a-InGaZnO4 cooled at a rate of 270 × 10¹² K/s, O atom (bonded to 2 In and 1 Ga; 3.72 Å from the defect) at an O vacancy holding one H (charge +1; as H on metal; the missing O was bonded to 1 In, 1 Ga and 1 Zn; nearest metals Ga at 2.0 Å, In at 2.1 Å, Zn at 2.7 Å, In at 3.1 Å and Ga at 3.4 Å)
functional: LAK on r²SCAN geometries
remark: such values missed their lab check; a learned potential made the glass
¹⁷O quadrupolar coupling constant C_Q: 4.89 MHz